r2SCAN+rVV10 predicts that Cs1 I2 Tl1 [P4/mmm, No. 123] has an electron eff. mass (ab plane) of 0.42 mₑ and an electron effective mass me* along the c direction of 0.49 mₑ.

r2SCAN+rVV10 gives As1 Bi2 Ca6 P1 [P2_1/c, No. 14] a conduction-band effective mass along b of 0.20 mₑ, an effective mass of electrons along the crystallographic a axis of 0.26 mₑ and an electron effective mass perpendicular to the ab plane of 0.35 mₑ.

DFT-r2SCAN gives BaSrZr2O6 [P4/mmm] an electron eff. mass (ab plane) of 0.57 mₑ and an electron effective mass me* along the c direction of 0.54 mₑ.

r2SCAN+U gives Ba3 O9 V2 Zr1 [C2, No. 5] a conduction-band effective mass along b of 0.94 mₑ and an electron effective mass at 20° from [101] of 1.4 mₑ.

r2SCAN+rVV10 predicts that In3AsTeSe2 [Cm] has a conduction-band effective mass along b of 0.097 mₑ, an electron effective mass perpendicular to the ab plane of 0.12 mₑ and an effective mass of electrons along the crystallographic a axis of 0.15 mₑ.

r2SCAN+rVV10 predicts that Ca2 Cl8 Na1 Sb1 [P2/m, No. 10] has a me* along [101] of 0.35 mₑ and an electron effective mass at 2° from [10−1] of 11 mₑ.

DFT-r2SCAN predicts that Na3VO3Se [R3c] has an electron eff. mass (ab plane) of 11 mₑ and an electron effective mass me* along the c direction of 5.6 mₑ.

DFT-r2SCAN gives O8 Ta1 Te2 Y1 [Cmce, No. 64] an effective mass of electrons along the crystallographic a axis of 1.0 mₑ, a conduction-band effective mass along b of 1.7 mₑ and an electron effective mass me* along the c direction of 2.2 mₑ.

DFT-r2SCAN gives K1 O2 Sb1 [C2/c, No. 15] an electron effective mass at 14° from the a axis of 0.53 mₑ, a conduction-band effective mass along b of 0.58 mₑ and an electron effective mass along a direction 14° from the reciprocal axis c* of 0.97 mₑ.

r2SCAN+rVV10 gives As1 Cl3 Eu1 Sr2 [P4/mmm, No. 123] an electron eff. mass (ab plane) of 0.62 mₑ and an electron effective mass me* along the c direction of 0.28 mₑ.

r2SCAN+rVV10 gives K2Ag2ZrSe4 [C222] a conduction-band effective mass along b of 0.40 mₑ, an effective mass of electrons along the crystallographic a axis of 0.41 mₑ and an electron effective mass me* along the c direction of 0.55 mₑ.

DFT-r2SCAN gives barium chromate [I4_1/a, No. 88] an electron eff. mass (ab plane) of 3.7 mₑ and an electron effective mass me* along the c direction of 4.5 mₑ.

DFT-r2SCAN gives Ba1 O8 S2 Te1 [C2/m, No. 12] a conduction-band effective mass along b of 0.60 mₑ, a me* (9° from a*) of 8.7 mₑ and an electron effective mass at 9° from the c axis of 30 mₑ.

r2SCAN+rVV10 predicts that KPuGe2Br8 [P-1] has an effective electron mass along a direction 3° from [010] of 12 mₑ and an electron effective mass at 2° from the a axis of 26 mₑ.

r2SCAN+rVV10 gives C8H4Cl12CuN6 [P-1, No. 2] an electron effective mass at 13° from [10−1] of 42 mₑ.

r2SCAN+rVV10 gives F2 O6 P2 Pa1 [P-3m1, No. 164] an electron eff. mass (ab plane) of 4.1 mₑ.

r2SCAN+rVV10 gives Cl3 Eu1 Tl1 [Cmcm, No. 63] an effective mass of electrons along the crystallographic a axis of 0.45 mₑ, a conduction-band effective mass along b of 0.48 mₑ and an electron effective mass me* along the c direction of 0.63 mₑ.

DFT-r2SCAN predicts that cesium hexafluororhenate(IV) [P-3m1, No. 164] has an electron eff. mass (ab plane) of 39 mₑ.

r2SCAN+U predicts that F9 Mn1 Pb2 Rb3 [P-3m1, No. 164] has an electron eff. mass (ab plane) of 1.0 mₑ and an electron effective mass me* along the c direction of 0.95 mₑ.

DFT-r2SCAN gives CaYCuSe3 [P21/m] a conduction-band effective mass along b of 0.30 mₑ and an effective mass of electrons along the crystallographic a axis of 0.38 mₑ.

r2SCAN+rVV10 predicts that At1 Ba1 F1 [P4/nmm, No. 129] has an electron eff. mass (ab plane) of 0.37 mₑ and an electron effective mass me* along the c direction of 1.1 mₑ.

r2SCAN+U gives Co1 O4 V1 [C2/m, No. 12] a conduction-band effective mass along b of 0.97 mₑ, a me* (16° from a*) of 4.6 mₑ and an electron effective mass at 16° from the c axis of 16 mₑ.

r2SCAN+rVV10 predicts that K3Mg2SnCl9 [P-3m1] has an electron eff. mass (ab plane) of 0.43 mₑ and an electron effective mass me* along the c direction of 0.55 mₑ.

DFT-r2SCAN predicts that O1 P1 Sc1 Sr1 [Pmc2_1, No. 26] has an electron effective mass me* along the c direction of 0.64 mₑ, an effective mass of electrons along the crystallographic a axis of 1.4 mₑ and a conduction-band effective mass along b of 2.3 mₑ.

r2SCAN+rVV10 predicts that BaSrOTe [Cmcm] has an electron effective mass me* along the c direction of 0.64 mₑ, a conduction-band effective mass along b of 0.75 mₑ and an effective mass of electrons along the crystallographic a axis of 1.4 mₑ.

r2SCAN+rVV10 gives Ac1 Br2 H1 [P6_3/mmc, No. 194] an electron eff. mass (ab plane) of 0.60 mₑ and an electron effective mass me* along the c direction of 3.3 mₑ.

r2SCAN+rVV10 gives AgC5O3NH4S [C2, No. 5] a conduction-band effective mass along b of 1.6 mₑ and an electron effective mass at 23° from [10−1] of 41 mₑ.

r2SCAN+rVV10 predicts that Br1 I3 U1 [Cmcm, No. 63] has an effective mass of electrons along the crystallographic a axis of 4.1 mₑ.

r2SCAN+U gives Ca1 F6 Li1 Mn1 [C2/c, No. 15] a me* (28° from a*) of 14 mₑ and a me* along [10−1] of 38 mₑ.

DFT-r2SCAN predicts that Rb3LiCr2O8 [P-3m1] has an electron eff. mass (ab plane) of 12 mₑ and an electron effective mass me* along the c direction of 6.8 mₑ.

DFT-r2SCAN predicts that Ag1 Pt2 S4 [P2/m, No. 10] has a conduction-band effective mass along b of 0.27 mₑ, an electron effective mass at 11° from [101] of 0.29 mₑ and an electron effective mass at 6° from [10−1] of 0.52 mₑ.

r2SCAN+rVV10 gives SrPb2CdCl8 [P2/m] an electron effective mass at 11° from [10−1] of 0.83 mₑ, an electron effective mass at 12° from [101] of 1.5 mₑ and a conduction-band effective mass along b of 2.5 mₑ.